Crystal  Case  Method  r(Pt–C) for the bond being broken [Å]  Bond order (Mayer) of the Pt–C bond undergoing cleavage  Forming Pt–Ge bond length [Å]  Pt–Ge Mayer bond order (forming bond)  Forming Ge–C bond length [Å]  Ge–C Mayer bond order (forming bond)
transition state of the gas-phase insertion Pt(MeCp)(CH3)3 + GeH2 → Pt(GeH2CH3)(MeCp)(CH3)2  on the S = 0 spin surface  ωB97X-D3(BJ)  2.37  0.37  2.36  0.77  2.19  0.66